## amorphous indium gallium zinc oxide with an atomic ratio of In:Ga:Zn = 1:3:2, Ga atom (bonded to 4 O; 3.45 Å from the defect) at interstitial H (charge -1; as a hydroxyl; nearest metals Zn at 2.4 Å, Zn at 2.5 Å, Ga at 2.5 Å, Zn at 2.8 Å and In at 3.1 Å)
HSE06 on r2SCAN geometries results
remark: such values missed their lab check; a learned potential made the glass; metals trap two of the electrons, and in HSE06 such forms are almost never as stable as charge +1; includes a lasting rearrangement of the glass
quadrupole coupling C_Q of ⁷¹Ga: -21.9 MHz

## Zr5Sn3B (P63/mcm), relaxed using the r2SCAN functional
r2SCAN+SOC results
ballistic conductance per area (across the (0001) plane): 0.460 ×10¹⁵ S/m²
ballistic conductance per area (across the (10-10) plane): 0.182 ×10¹⁵ S/m²
ballistic conductance per area (across the (11-20) plane): 0.187 ×10¹⁵ S/m²
ballistic conductance per area (across the (10-11) plane): 0.398 ×10¹⁵ S/m²